First-principles data

Calculations on Ag3 Cu3 In2 (Pm, no. 6) with GGA-PBE yield a density of states within about 0.2 eV of the Fermi energy of 0.301 states/eV per atom.